DFT results

Compound & Space group & Method & Result \\
\hline
Na2AsI5 & Cm & r²SCAN+rVV10 & As quadrupolar coupling constant C$_Q$ (absolute value) 26.7 MHz; maximum arsenic nuclear quadrupole resonance (NQR) frequency 13.6 MHz \\
C$_{30}$H$_{30}$O$_6$S$_2$ & C2 & r²SCAN+rVV10 & energy separation between the two highest valence bands 0.01 eV \\
TiVF6 & R-3 & r²SCAN+U & n-type DOS effective mass 9.1 m0; effective density of states in the conduction band at 300 K 6.9e+20 per cm³; energy difference from the first conduction band to the next with the same spin 0.00 eV; energy distance to the bottom of the conduction band of opposite spin 0.45 eV; effective hole mass 10 m0; hole DOS mass m$_{dh}$ 24 m0 \\
Na$_3$Hg$_2$ & P4$_2$/mnm & r2SCAN & mean Bader atomic volume of sodium 12.3 Å^3; mean Bader atomic volume of mercury 50.2 Å^3 \\
ordered IrGe$_{0.25}$Si$_{0.75}$ & Pm & r2SCAN & reflection dip wavelength λ$_{dip}$ 660 nm; dip reflectivity R$_{dip}$ 33 % \\
TiV$_5$(PO$_4$)$_6$ & P1 & r²SCAN+U & K$_0$ 151 GPa \\
HfMn$_4$Ga & F$\bar{4}$3m & r2SCAN & average net Bader charge per Hf atom 1.34 e; average net Bader charge per Mn atom -0.26 e; average net Bader charge per Ga atom -0.30 e \\
Rb$_2$YBiO$_4$ & P2/m & r2SCAN & volume per atom 17.8 Å3/atom \\